Calculated properties

DFT-r2SCAN gives monoclinic CsBiBrF3 (C2/m, #12) an electrons per atom (filled shells, Br 4p) of 5.6, a band centre from the valence band top (filled shells, Br 4p) of -0.59 eV, an electrons per atom (filled shells, F 2p) of 5.7 and a band centre from the valence band top (filled shells, F 2p) of -3.09 eV.